Calculated properties

tetragonal Ru$_{13}$Ir$_{3}$ (P4/mmm, tetragonal)
functional: r2SCAN meta-GGA
mean density of states in a window of roughly ±0.4 eV centred on E$_{F}$: 0.982 states/eV per atom
spin polarization near E$_{F}$: -8.75 %
largest atomic spin magnetic moment: 0.985 Bohr magnetons

tetragonal GdTe$_{2}$ (P4/nmm, tetragonal)
functional: WC
spin polarization near E$_{F}$: -71.61 %
largest atomic spin magnetic moment: 6.888 Bohr magnetons

hexagonal RbTlSc$_{2}$Te$_{4}$ (P-6m2, hexagonal)
functional: WC
calculated E$_{gap}$: 0.6 eV

YMn3Ga9 (C2/m)
functional: DFT (PBEsol)
atomic volume: 15 A^3/atom

orthorhombic MnCo$_{4}$Al$_{2}$Ga (Pmmm, orthorhombic)
functional: r²SCAN+rVV10
remark: doubtful: it includes the strain energy of another functional's geometry
formation enthalpy: -0.4 eV/atom

rhombohedral Cu$_{3}$TeSe$_{3}$Br (R3m, rhombohedral)
functional: DFT (PBEsol)
Hill shear modulus: 11.99 GPa
polycrystalline Young's modulus (Hill): 33.30 GPa
elastic tensor component C$_{11}$: 77.58 GPa
elastic tensor component C$_{12}$: 33.65 GPa
elastic tensor component C$_{13}$: 33.59 GPa

Sc3TiPd12 (P-3m1)
functional: HSE03
calculated E$_{gap}$: 0.0 eV

trigonal TaNbInC (P-3m1, trigonal)
functional: DFT-LDA
mean density of states in a window of roughly ±0.2 eV centred on E$_{F}$: 0.426 states/eV per atom

monoclinic Zn$_{3}$AsCl$_{2}$Br (Pm, monoclinic)
functional: MACE-MPA-0 (machine-learned potential)
lowest Γ-point phonon frequency excluding acoustic modes (imaginary reported as negative): 37.58 cm⁻¹

monoclinic Cs$_{4}$IrS$_{4}$ (C2/m, monoclinic), +3% [100] uniaxial strain, lateral dimensions fixed
functional: r2SCAN meta-GGA
remark: not the ground state
calculated E$_{gap}$: 0.3 eV

rhombohedral LiLa$_{2}$FeO$_{6}$ (R-3, rhombohedral)
functional: r²SCAN+rVV10
remark: not the ground state; doubtful
hole conductivity effective mass (directional harmonic mean): 1.499 m0

LaMn2In2B (P4/mmm)
functional: DFT (PBEsol)
calculated E$_{gap}$: 0.0 eV